Within r2SCAN+rVV10, the band of the O-H stretch of hydrogen-bonded OH bonded to two Hf (3 modes per cell) at the reacting site before the step N-H* + MoO2Cl2 → N-MoO2Cl* + HCl on aminated monoclinic HfO2(001) covered with bridging NH2 (3.8 per nm²) and bridging OH (3.8 per nm²) (cell area 1.1 nm²) (remark: such values missed their lab check in r2SCAN+rVV10; rough for a hydrogen-bonded group) is found to have a band position with Morse anharmonic correction of 2750 1/cm.
Within r2SCAN+rVV10, the band of the symmetric N-H stretch of weakly hydrogen-bonded NH2 bonded to Si (3 modes per cell) at the reacting site before the step N-H* + Mo(NtBu)2(NMe2)2 → N-Mo(NtBu)2(NMe2)* + HNMe2 on (0001) surface of β-Si3N4 bearing 6.0 NH2 and 6.0 NH per square nanometer (cell area 1.5 nm²) (remark: such values missed their lab check in r2SCAN+rVV10; rough for a hydrogen-bonded group) is found to have a band position with Morse anharmonic correction of 3339 1/cm.
Within r2SCAN+rVV10, the band of the O-H stretch of weakly hydrogen-bonded OH bonded to Si (3 modes per cell) at the reacting site before the step O-HfBr3* + H2O → O-HfBr2(OH)* + HBr (earlier: HfBr4 binds at O-H and loses Br as HBr) on α-cristobalite SiO2(101) with 4.9 single silanols per nm² (1.6 nm² cell) (remark: such values missed their lab check in r2SCAN+rVV10; rough for a hydrogen-bonded group) is found to have a band position with Morse anharmonic correction of 3571 1/cm.
Within r2SCAN+rVV10, the band of the O-H stretch of weakly hydrogen-bonded OH bonded to Si (6 modes per cell) at the reacting site after the step O-H* + MoO2Cl2 → O-MoO2Cl* + HCl on 4H-SiC(0001), with one OH on each top Si atom (1.0 nm² cell) (remark: an idealized termination; the product may have lower forms; rough for a hydrogen-bonded group) is found to have a band position with Morse anharmonic correction of 3507 1/cm.
Within r2SCAN+rVV10, the band of the O-H stretch of hydrogen-bonded OH bonded to Al and In (one mode per cell) at the reacting site after the step O-AlCl2* + H2O → O-AlCl(OH)* + HCl (earlier: AlCl3 monomer binds at O-H and loses Cl as HCl) on amorphous InGaZnO4 with 6.9 OH per nm² (1.2 nm² cell) (remark: such values missed their lab check in r2SCAN+rVV10; one small patch, and a learned potential made the glass; noisy force constants; the product may have lower forms; rough for a hydrogen-bonded group) is found to have a band position with Morse anharmonic correction of 3052 1/cm.